Computed values

compound  space group  theory  remark  result
rhombohedral Ni1 Si4 Zr1  R-3m, rhombohedral  DFT (PBEsol)  doubtful  basal-plane Drude plasma energy ħω_p 2.561 eV; Drude plasma energy ħω_p along the c axis 4.069 eV; ρ × λ parallel to the c axis 16.94 10⁻¹⁶ Ω m²
monoclinic Mg1 O4  P2/m, monoclinic  r²SCAN+D3(BJ)  -  computed band gap Eg 0.0 eV